Calculated properties

Q: What does HSE06 give for PbZrO3 (R-3) (on the lattice of CaZrO3)?
A: The computed minimum direct band gap is 3.887 eV.

Q: What does r2SCAN+rVV10 give for Hf$_2$ZrSe$_4$Te$_2$ (P3m1) (pressure: 3 GPa)?
A: The cell parameter a is 3.763 Å, the cell length c is 18.45 Å, the ρ$_{calc}$ is 7.480 g/cm³, the average distance from each atom to its closest neighbor is 2.700 Å, the shortest Te–neighbor distance in the first coordination shell is 2.856 Å and the d$_{max}$ from Te to its first coordination shell is 2.878 Å.

Task: estimate the LDA result for Li$_3$Te$_2$ (P$\bar{3}$m1).
Answer: ΔE$_f$ -0.81 eV/atom

Q: What does PET-MAD-S 1.6 (machine-learned potential) give for In$_2$Au$_3$Sb$_5$ (R3m)?
A: The Voigt–Reuss–Hill shear modulus is 6.60 GPa, the VRH Young's modulus is 19.04 GPa, the elastic modulus C$_{11}$ is 67.89 GPa, the elastic modulus C$_{12}$ is 50.64 GPa, the elastic modulus C$_{13}$ is 49.02 GPa and the elastic modulus C$_{33}$ is 64.61 GPa.

Q: What does HSE12s give for Mg$_3$WN$_3$ (Cmcm)?
A: The atomic volume is 11.3 A^3/atom.

Q: What does r²SCAN give for Ga$_6$PSb$_5$ (Pmm2) (using the In$_6$PSb$_5$ cell parameters)?
A: The computed bandgap energy is 0.00 eV.

Q: What does PBEsol give for Mg$_2$AgZn$_2$Hg (C2/m) (ε$_{biax}$ = +1.5% in the (001) plane) (remark: doubtful)?
A: The strain energy is 3.905 meV/atom.

Task: estimate the r²SCAN result for magnesium metasilicate post-perovskite (+1% strain applied along the [010] axis).
Answer: cell parameter a 2.683 Å, lattice parameter b 9.171 Å, cell length c 6.637 Å, ρ$_{calc}$ 4.083 g/cm³, average distance from each atom to its closest neighbor 1.846 Å and shortest Mg–neighbor distance in the first coordination shell 2.033 Å
Experiment gives unstrained MgSiO3 (phase not stated) a density of 3.192 g/cm³ (298 K, monoclinic crystals).

Task: estimate the vdW-DF3-opt2 result for Hf2MoAu (P4/mmm) (remark: without LO-TO splitting).
Answer: highest optical phonon frequency at Γ 198 1/cm

Q: What does PBEsol give for BaSnTeO$_6$ (P$\bar{6}$c2)?
A: The ΔE$_f$ is -1.85 eV/atom.

Q: What does HSE06 give for barium aluminum tantalate (Fm$\bar{3}$m)?
A: The computed bandgap energy is 4.78 eV.

Task: estimate the r²SCAN result for AlBN$_2$ (Pmc2$_1$) (pressure: 2 GPa).
Answer: wavenumber of the lowest-lying optical phonon at the Brillouin zone centre (negative if imaginary) 264.6 1/cm, directionally averaged lattice thermal conductivity κ$_L$ at room temperature 67.80 W/(m·K) and isotopically pure lattice thermal conductivity κ$_{pure}$ at room temperature, averaged over x, y and z 69.01 W/(m·K)

Q: What does HSE06+D3 give for solid hydrogen peroxide (HO) (P4$_1$2$_1$2) (ε$_{biax}$ = +0.8% in the (110) plane)?
A: The computed minimum direct band gap is 7.306 eV, the strain energy is -0.168 meV/atom and the average in-plane normal stress (+ tensile, − compressive) is 0.330 GPa.

Q: What does PET-OMAD-S (machine-learned potential) give for VWSi$_2$C$_4$ (P3m1)?
A: The Voigt–Reuss–Hill shear modulus is 75.95 GPa, the VRH Young's modulus is 204.2 GPa, the elastic modulus C$_{11}$ is 345.8 GPa, the elastic modulus C$_{12}$ is 133.7 GPa, the elastic modulus C$_{13}$ is 151.6 GPa and the elastic modulus C$_{33}$ is 418.4 GPa.

Task: estimate the SevenNet-l3i5 (machine-learned potential) result for MnFeCo$_2$Ni$_6$ (Pm).
Answer: compression modulus 186 GPa

Task: estimate the evGW0@r2SCAN result for Al2ZrO5 (Cmcm) (+0.5% biaxial strain in the (001) plane).
Answer: computed bandgap energy 7.41 eV